tetragonal Tl6Sb5Bi (space group P-4m2) (under uniaxial strain of -1% in the [100] direction) was studied in SevenNet-0 (machine-learned potential), where its energy difference ΔE with respect to the unstrained lattice equals 0.262 meV per atom and its longitudinal stress in uniaxial tension (+) or compression (−) equals -0.209 GPa.
Within DFT (PBEsol), orthorhombic HfVN2 (space group Imm2) (with the lattice vectors of NbVN2) is found to have a net magnetic moment μ of 0.1 Bohr magnetons per atom.
tetragonal Nb4IrCu3 (space group P4/mmm) was studied in revPBE, where its formation enthalpy equals -0.1 eV per atom.
Within GW (G0W0 from LDA), ZnO (space group P63/mmc) is found to have a calculated Eg of 2.2 eV. When ZnO (phase not stated) is measured, the band gap is 3.2 eV (probably optical gap).
Within DFT (PBEsol), cubic CaMg4Nd (space group F-43m) (remark: not the ground state) is found to have a formation enthalpy of -0.1 eV per atom.
famatinite-type Ga0.75Al0.25As (under uniaxial strain of +3% in the [100] direction, other dimensions fixed) was studied in SCAN, where its hole effective mass mh* harmonically averaged over directions equals 0.115 m0.
Within DFT (PBEsol), rhombohedral MgMnTe2 (space group R3m) (remark: not the ground state) is found to have a cell volume per atom of 32 Å³/atom.
TaNbP2 (space group Imm2) was studied in DFT-LDA, where its polycrystalline shear modulus in the Voigt-Reuss-Hill approximation equals 119.9 GPa, its Young's modulus E in the Hill approximation equals 304.6 GPa, its Hill-averaged Poisson ratio equals 0.270, its isotropic aggregate VP equals 6.458 km/s, its S-wave velocity of the polycrystalline material equals 3.623 km/s and its Debye temperature from elastic constants equals 483.9 K.
Within DFT (PBEsol), monoclinic Fe2InP (space group P2_1) (biaxially strained by -0.8% in the (100) plane) is found to have a density of electronic states g(E) within roughly 0.2 eV on either side of the Fermi level of 0.702 states/eV per atom, a near-EF spin polarization of -60.60 %, a largest atomic spin magnetic moment of 1.438 μB, an energy difference ΔE with respect to the unstrained lattice of 0.898 meV per atom and an average of the two in-plane principal stresses (tension taken as positive) of -1.307 GPa.
Within DFT (PBE), orthorhombic Lu5Cr6In11 (space group Amm2) is found to have a largest atomic spin magnetic moment of 3.210 μB.
Within PET-OMAD-S (machine-learned potential), monoclinic Al6P2As3Sb (space group Cm) is found to have a bulk modulus B0 of 68 GPa.
Within DFT (PBE), orthorhombic NbW2Mo2 (space group Fmm2) (biaxially strained by -0.75% in the (001) plane) is found to have a density of electronic states g(E) within roughly 0.2 eV on either side of the Fermi level of 0.485 states/eV per atom, an energy difference ΔE with respect to the unstrained lattice of 2.493 meV per atom and an average of the two in-plane principal stresses (tension taken as positive) of -3.272 GPa.